Calculated properties

Formula  Space group  Case  Functional  Result
MgZnSe2  P-4m2  Pd on Zn's site, an ordered alloy  HSE06  shortest Pd–Se separation, defect charge -2 2.43 angstrom; displacement of Pd from the lattice site in charge state -2 1.05 angstrom
zinc-blende ZnSe  F-43m  Pd on Zn's site  DD-RSH-CAM  shortest Pd–Se separation, defect charge +1 2.47 angstrom; displacement of Pd from the lattice site in charge state +1 0.07 angstrom; shortest Pd–Se separation, defect charge 0 2.48 angstrom; displacement of Pd from the lattice site in charge state 0 0.23 angstrom; shortest Pd–Se separation, defect charge -1 2.49 angstrom; displacement of Pd from the lattice site in charge state -1 0.05 angstrom